Calculated properties

Compound	System	Method	Remark	d_avg of the bonds involved in the stretching mode [Å]
amorphous SiO2 with 4.1 OH/nm²	band of the Si-O stretch of O bonded to Ru and Si (the higher in wavenumber of 2 such; one mode per cell) at the reacting site after the step O-H* + O-Ru(C5H5)* → (O)2Ru* + CpH (earlier: RuCp2 binds at O-H and loses Cp as CpH), 1.5 nm² surface cell	rev-vdW-DF2	one small patch, and a learned potential made the glass; the product may have lower forms	1.618